NaNiGa2Al4 intermetallic [P4/mmm] was studied in DFT-r2SCAN, where its resistivity at 300 K of a square wire 8 nm wide in r2SCAN equals 20.0 μΩ cm.
RbAu5 intermetallic [P6/mmm] was studied in DFT-r2SCAN, where its resistivity at 300 K of a square wire 8 nm wide in r2SCAN equals 21.7 μΩ cm.
CrB-type YGe [Cmcm] was studied in DFT-r2SCAN, where its resistivity at 300 K of a square wire 8 nm wide in r2SCAN equals 20.3 μΩ cm.
Within DFT-r2SCAN, Ti3B2C2 [R-3m] is found to have a resistivity at 300 K of a square wire 8 nm wide in r2SCAN of 37.7 μΩ cm.
HfAu4 intermetallic [I4/m] was studied in DFT-r2SCAN, where its resistivity at 300 K of a square wire 8 nm wide in r2SCAN equals 36.4 μΩ cm.
the potassium copper telluride KCu2Te2 [I4/mmm] was studied in DFT-r2SCAN, where its resistivity at 300 K of a square wire 8 nm wide in r2SCAN equals 34.1 μΩ cm.
AlTi2C MAX phase was studied in DFT-r2SCAN, where its resistivity at 300 K of a square wire 8 nm wide in r2SCAN equals 16.8 μΩ cm.
RbAgAu4 intermetallic [Cmmm] was studied in DFT-r2SCAN, where its resistivity at 300 K of a square wire 8 nm wide in r2SCAN equals 20.3 μΩ cm.
Within DFT-r2SCAN, ScTiNi2 [P4/mmm] is found to have a resistivity at 300 K of a square wire 8 nm wide in r2SCAN of 35.7 μΩ cm.
the platinum molybdenum oxide Pt2MoO4 [C2/c] was studied in DFT-r2SCAN, where its resistivity at 300 K of a square wire 8 nm wide in r2SCAN equals 13.5 μΩ cm.
Within DFT-r2SCAN, the hafnium beryllium carbide HfBeC [P63/mmc] is found to have a resistivity at 300 K of a square wire 8 nm wide in r2SCAN of 27.8 μΩ cm.
MgCuSn intermetallic [F-43m] was studied in DFT-r2SCAN, where its resistivity at 300 K of a square wire 8 nm wide in r2SCAN equals 16.8 μΩ cm.
CaCu9Zn4 intermetallic [I4/mcm] was studied in DFT-r2SCAN, where its resistivity at 300 K of a square wire 8 nm wide in r2SCAN equals 19.3 μΩ cm.
Ni3Be5 intermetallic [Im-3m] was studied in DFT-r2SCAN, where its resistivity at 300 K of a square wire 8 nm wide in r2SCAN equals 18.6 μΩ cm.
Within DFT-r2SCAN, the scandium zirconium carbide ScZr3C4 [Pm-3m] is found to have a resistivity at 300 K of a square wire 8 nm wide in r2SCAN of 18.4 μΩ cm.
TiVC2 [Pmmn] was studied in DFT-r2SCAN, where its resistivity at 300 K of a square wire 8 nm wide in r2SCAN equals 39.5 μΩ cm.
Within DFT-r2SCAN, ScCuAl4 intermetallic [P4/mmm] is found to have a resistivity at 300 K of a square wire 8 nm wide in r2SCAN of 22.7 μΩ cm.
Sc3P2S [Immm] was studied in DFT-r2SCAN, where its resistivity at 300 K of a square wire 8 nm wide in r2SCAN equals 26.2 μΩ cm.
Within DFT-r2SCAN, Al8Ni6MgTb2Si [Cmmm] is found to have a resistivity at 300 K of a square wire 8 nm wide in r2SCAN of 13.1 μΩ cm.
the holmium rhodium boride HoRh3B2 [P6/mmm] was studied in DFT-r2SCAN, where its resistivity at 300 K of a square wire 8 nm wide in r2SCAN equals 19.4 μΩ cm.
the mercury indium sulfide Hg3InS4 [I-42m] was studied in DFT-r2SCAN, where its resistivity at 300 K of a square wire 8 nm wide in r2SCAN equals 100.2 μΩ cm.
Within DFT-r2SCAN, Sc2BC2 [I4/mmm] is found to have a resistivity at 300 K of a square wire 8 nm wide in r2SCAN of 19.0 μΩ cm.
Within DFT-r2SCAN, KHg2 intermetallic [Imma] is found to have a resistivity at 300 K of a square wire 8 nm wide in r2SCAN of 65.5 μΩ cm.
Within DFT-r2SCAN, V2MoN3 [P-62m] is found to have a resistivity at 300 K of a square wire 8 nm wide in r2SCAN of 16.1 μΩ cm.
BaZn5 intermetallic [P6/mmm] was studied in DFT-r2SCAN, where its resistivity at 300 K of a square wire 8 nm wide in r2SCAN equals 26.6 μΩ cm.
Within DFT-r2SCAN, Ta2MoTc2 intermetallic [Cmmm] is found to have a resistivity at 300 K of a square wire 8 nm wide in r2SCAN of 18.7 μΩ cm.
Within DFT-r2SCAN, the chromium osmium boride CrOs3B8 [P63/mmc] is found to have a resistivity at 300 K of a square wire 8 nm wide in r2SCAN of 10.1 μΩ cm.
Within DFT-r2SCAN, the lead platinum oxide PbPt6O8 [Pm-3] is found to have a resistivity at 300 K of a square wire 8 nm wide in r2SCAN of 25.2 μΩ cm.
the copper tin antimonide Cu3Sn2Sb [P63/mmc] was studied in DFT-r2SCAN, where its resistivity at 300 K of a square wire 8 nm wide in r2SCAN equals 20.4 μΩ cm.
Within DFT-r2SCAN, PrAg2Al3 intermetallic [P6/mmm] is found to have a resistivity at 300 K of a square wire 8 nm wide in r2SCAN of 36.4 μΩ cm.
Sc4ON3 [Pm-3m] was studied in DFT-r2SCAN, where its resistivity at 300 K of a square wire 8 nm wide in r2SCAN equals 29.3 μΩ cm and its product of density and phonon-limited resistivity at 300 K equals 53.2 μΩ cm g/cm³.
Within DFT-r2SCAN, Sb5Te4 [P-3m1] is found to have a resistivity at 300 K of a square wire 8 nm wide in r2SCAN of 108.0 μΩ cm.